Computed values

* the first transition state in the aqueous cleavage of the Si-Si bond of SiH(SiH3)F-SiH3 (a cluster model of silicon) by water (helped by NH3), 3 further explicit waters, etchant at 1 mol/L, associative path; at this point: Si-O forms and H transfer: ωB97M-V/SMD//B3LYP-D4 Si-Si Wiberg bond order (bond to the leaving group) 0.96, intrinsic atomic orbital charge on the central Si 0.74 e, intrinsic atomic orbital charge on the leaving Si 0.34 e, Si-O Wiberg bond order (forming bond) 0.38
* transition state in the aqueous cleavage of the Si-Si bond of SiH3-SiH3 (a cluster model of silicon) by water, 2 further explicit waters, in pure water, direct path with no adduct; at this point: Si-O forms, Si-Si breaks and H transfer: ωB97M-V/SMD//B3LYP-D4 Si-Si Wiberg bond order (bond to the leaving group) 0.38, intrinsic atomic orbital charge on the central Si 0.88 e, intrinsic atomic orbital charge on the leaving Si -0.15 e, Si-O Wiberg bond order (forming bond) 0.64
* second transition state in the aqueous cleavage of the Si-Si bond of SiHF-Si on an edge of a ten-atom cage cut from silicon and capped with H, as on a (100) face (a cluster model of silicon) by HF with H3O⁺, 3 further explicit waters, etchant at 1 mol/L, its parts already together, associative path; at this point: Si-Si breaks and 2 H transfers: ωB97M-V/SMD//B3LYP-D4 Si-Si Wiberg bond order (bond to the leaving group) 0.10, intrinsic atomic orbital charge on the central Si 1.29 e, intrinsic atomic orbital charge on the leaving Si -0.32 e
* first transition state in the aqueous cleavage of the Si-Si bond of SiH<sub>2</sub>(SiH<sub>3</sub>)-SiH<sub>3</sub> (a cluster model of silicon) by HF, 6 further explicit waters, etchant at 1 mol/L, associative path; at this point: Si-F forms and 2 H transfers: ωB97M-V/SMD//B3LYP-D4 Si-Si Wiberg bond order (bond to the leaving group) 0.91, intrinsic atomic orbital charge on the central Si 0.39 e, intrinsic atomic orbital charge on the leaving Si 0.27 e, Si-F Wiberg bond order (forming bond) 0.16
* first transition structure for aqueous HF<sub>2</sub>⁻ scission of the Si-Si bond of the silicon cluster model SiH(SiH<sub>3</sub>)<sub>2</sub>-SiH<sub>3</sub>, 6 further explicit waters, etchant at 1 mol/L, associative path; at this point: Si-F forms: ωB97M-V/SMD//B3LYP-D4 Si-Si Wiberg bond order (bond to the leaving group) 0.89, intrinsic atomic orbital charge on the central Si 0.22 e, intrinsic atomic orbital charge on the leaving Si 0.25 e, Si-F Wiberg bond order (forming bond) 0.16
* second transition state in the aqueous oxidation of the Si-Si bond of SiH(SiH3)(OH)-SiH3 (a cluster model of silicon) by H2O2 with NH3, 3 further explicit waters, etchant at 1 mol/L, its parts already together, multistep oxidation; at this point: Si-O forms, Si-Si breaks, O-O breaks and H transfer: ωB97M-V/SMD//B3LYP-D4 Si-Si Wiberg bond order (bond to the leaving group) 0.71, intrinsic atomic orbital charge on the central Si 0.90 e, intrinsic atomic orbital charge on the leaving Si 0.26 e
* the transition state in the aqueous cleavage of the Si-Si bond of SiH2(SiH3)-SiH3 (a cluster model of silicon) by water, 4 further explicit waters, in pure water, direct path with no adduct; at this point: Si-O forms, Si-Si breaks and 4 H transfers: ωB97M-V/SMD//B3LYP-D4 Si-Si Wiberg bond order (bond to the leaving group) 0.42, intrinsic atomic orbital charge on the central Si 0.68 e, intrinsic atomic orbital charge on the leaving Si -0.11 e, Si-O Wiberg bond order (forming bond) 0.54
* first transition state in the aqueous cleavage of the Si-Si bond of SiH(OH)-SiH2 in the ring SiH(OH)(SiH2)5 (a cluster model of amorphous silicon) by HF, 3 further explicit waters, etchant at 1 mol/L, associative path; at this point: Si-F forms and 2 H transfers: ωB97M-V/SMD//B3LYP-D4 Si-Si Wiberg bond order (bond to the leaving group) 0.94, intrinsic atomic orbital charge on the central Si 0.74 e, intrinsic atomic orbital charge on the leaving Si 0.16 e, Si-F Wiberg bond order (forming bond) 0.27
* the first intermediate in the aqueous cleavage of the Si-Si bond of Si(OH)3-Si(SiH3)(GeH3)2 (a cluster model of SiGe) by F⁻, 3 further explicit waters, etchant at 1 mol/L, associative path; at this point: adduct: ωB97M-V/SMD//B3LYP-D4 Si-Si Wiberg bond order (bond to the leaving group) 0.82, intrinsic atomic orbital charge on the central Si 1.60 e, intrinsic atomic orbital charge on the leaving Si -0.18 e, Si-F Wiberg bond order (new bond) 0.40
* TS1 for aqueous H<sub>2</sub>SO<sub>5</sub> oxidation of the Si-Si bond in the silicon cluster SiH(SiH<sub>3</sub>)(OH)-SiH<sub>3</sub>, 3 further explicit waters, etchant at 1 mol/L, its parts already together, multistep oxidation; at this point: Si-O forms and H transfer: ωB97M-V/SMD//B3LYP-D4 Si-Si Wiberg bond order (bond to the leaving group) 0.96, intrinsic atomic orbital charge on the central Si 0.67 e, intrinsic atomic orbital charge on the leaving Si 0.38 e, Si-O Wiberg bond order (forming bond) 0.25
* the first intermediate in the aqueous oxidation of the Si-Si bond of SiF3-SiF3 (a cluster model of silicon) by HO2⁻, 3 further explicit waters, etchant at 1 mol/L, multistep oxidation; at this point: adduct: ωB97M-V/SMD//B3LYP-D4 Si-Si Wiberg bond order (bond to the leaving group) 0.76, intrinsic atomic orbital charge on the central Si 1.65 e, intrinsic atomic orbital charge on the leaving Si 1.48 e, Si-O Wiberg bond order (new bond) 0.61
* the first transition state in the aqueous cleavage of the Si-Si bond of Si(SiH3)2(OH)-SiH3 (a cluster model of silicon) by OH⁻, 6 further explicit waters, etchant at 1 mol/L, associative path; at this point: Si-O forms and H transfer: ωB97M-V/SMD//B3LYP-D4 Si-Si Wiberg bond order (bond to the leaving group) 0.95, intrinsic atomic orbital charge on the central Si 0.52 e, intrinsic atomic orbital charge on the leaving Si 0.37 e, Si-O Wiberg bond order (forming bond) 0.09
* TS2 for aqueous cleavage of the Si-Si bond of Si(SiH<sub>3</sub>)<sub>2</sub>(OH)-SiH<sub>3</sub> (silicon cluster model) by OH⁻, 4 further explicit waters, etchant at 1 mol/L, associative path; at this point: Si-Si breaks: ωB97M-V/SMD//B3LYP-D4 Si-Si Wiberg bond order (bond to the leaving group) 0.08, intrinsic atomic orbital charge on the central Si 1.03 e, intrinsic atomic orbital charge on the leaving Si -0.28 e
* second transition state (TS2) of Si–Si bond oxidation by H<sub>2</sub>O<sub>2</sub> in water, Si(SiH<sub>3</sub>)(OH)<sub>2</sub>–SiH<sub>3</sub> cluster model of Si, 4 further explicit waters, etchant at 1 mol/L, multistep oxidation; at this point: Si-O forms, Si-Si breaks, O-O breaks and H transfer: ωB97M-V/SMD//B3LYP-D4 Si-Si Wiberg bond order (bond to the leaving group) 0.70, intrinsic atomic orbital charge on the central Si 1.25 e, intrinsic atomic orbital charge on the leaving Si 0.28 e
* the second transition state in the aqueous cleavage of the Si-Si bond of Si(SiH3)F2-SiH3 (a cluster model of silicon) by OH⁻, 4 further explicit waters, etchant at 1 mol/L, associative path; at this point: Si-Si breaks and H transfer: ωB97M-V/SMD//B3LYP-D4 Si-Si Wiberg bond order (bond to the leaving group) 0.14, intrinsic atomic orbital charge on the central Si 1.58 e, intrinsic atomic orbital charge on the leaving Si -0.27 e
* the first transition state in the aqueous oxidation of the Si-Si bond of SiF3-SiH3 (a cluster model of silicon) by H2SO5, 3 further explicit waters, etchant at 1 mol/L, its parts already together, multistep oxidation; at this point: Si-O forms and H transfer: ωB97M-V/SMD//B3LYP-D4 Si-Si Wiberg bond order (bond to the leaving group) 0.89, intrinsic atomic orbital charge on the central Si 1.64 e, intrinsic atomic orbital charge on the leaving Si 0.32 e, Si-O Wiberg bond order (forming bond) 0.38
* the first transition state in the aqueous cleavage of the Si-Si bond of Si(SiH3)(OH)2-SiH3 (a cluster model of silicon) by HF2⁻, 6 further explicit waters, etchant at 1 mol/L, associative path; at this point: Si-F forms: ωB97M-V/SMD//B3LYP-D4 Si-Si Wiberg bond order (bond to the leaving group) 0.86, intrinsic atomic orbital charge on the central Si 1.13 e, intrinsic atomic orbital charge on the leaving Si 0.24 e, Si-F Wiberg bond order (forming bond) 0.23
* first transition structure for aqueous HF<sub>2</sub>⁻ scission of the Si-Si bond of the silicon cluster model Si(OH)<sub>3</sub>-Si(SiH<sub>3</sub>)<sub>3</sub>, 3 further explicit waters, etchant at 1 mol/L, associative path; at this point: Si-F forms: ωB97M-V/SMD//B3LYP-D4 Si-Si Wiberg bond order (bond to the leaving group) 0.84, intrinsic atomic orbital charge on the central Si 1.58 e, intrinsic atomic orbital charge on the leaving Si -0.27 e, Si-F Wiberg bond order (forming bond) 0.21
* intermediate in the aqueous cleavage of the Si-Si bond of SiH(SiH3)(OH)-SiH3 (a cluster model of silicon) by HF2⁻ with NH4⁺, 3 further explicit waters, etchant at 1 mol/L, its parts already together, associative path; at this point: adduct: ωB97M-V/SMD//B3LYP-D4 Si-Si Wiberg bond order (bond to the leaving group) 0.96, intrinsic atomic orbital charge on the central Si 0.72 e, intrinsic atomic orbital charge on the leaving Si 0.34 e, Si-F Wiberg bond order (new bond) 0.36
* second transition state in the aqueous cleavage of the Si-Si bond of Si(OH)F-Si on an edge of a ten-atom cage cut from silicon and capped with H, as on a (100) face (a cluster model of silicon) by acid hydrolysis with H3O⁺, 3 further explicit waters, etchant at 1 mol/L, associative path; at this point: H transfer: ωB97M-V/SMD//B3LYP-D4 Si-Si Wiberg bond order (bond to the leaving group) 0.79, intrinsic atomic orbital charge on the central Si 1.26 e, intrinsic atomic orbital charge on the leaving Si -0.12 e
* the third transition state in the aqueous cleavage of the Si-Si bond of SiH(OH)2-SiH3 (a cluster model of silicon) by water (helped by NH3), 3 further explicit waters, etchant at 1 mol/L, associative path; at this point: Si-Si breaks: ωB97M-V/SMD//B3LYP-D4 Si-Si Wiberg bond order (bond to the leaving group) 0.38, intrinsic atomic orbital charge on the central Si 1.53 e, intrinsic atomic orbital charge on the leaving Si -0.19 e
* the intermediate in the aqueous oxidation of the Si-Si bond of Si(OH)3-SiH2F (a cluster model of silicon) by peracetic acid, 3 further explicit waters, etchant at 1 mol/L, multistep oxidation; at this point: with the bond whole: ωB97M-V/SMD//B3LYP-D4 Si-Si Wiberg bond order (bond to the leaving group) 0.86, intrinsic atomic orbital charge on the central Si 1.50 e, intrinsic atomic orbital charge on the leaving Si 0.80 e
* TS2 of the water-mediated Si-Si bond cleavage in aqueous solution for the silicon model cluster SiF<sub>3</sub>-SiH<sub>2</sub>OH, 3 further explicit waters, in pure water, associative path; at this point: Si-Si breaks: ωB97M-V/SMD//B3LYP-D4 Si-Si Wiberg bond order (bond to the leaving group) 0.16, intrinsic atomic orbital charge on the central Si 2.06 e, intrinsic atomic orbital charge on the leaving Si 0.16 e
* the intermediate in the aqueous oxidation of the Si-Si bond of SiH(OSiH3)2-SiH3 (a cluster model of silicon's native oxide) by peracetic acid with HF, 3 further explicit waters, etchant at 1 mol/L, its parts already together, multistep oxidation; at this point: adduct: ωB97M-V/SMD//B3LYP-D4 Si-Si Wiberg bond order (bond to the leaving group) 0.92, intrinsic atomic orbital charge on the central Si 1.19 e, intrinsic atomic orbital charge on the leaving Si 0.31 e